First-principles data

LAK run on anatase TiO2 (I41/amd) finished: computed band gap Eg = 2.7 eV; vs measured: band gap = 3.2 eV (anatase, bulk value)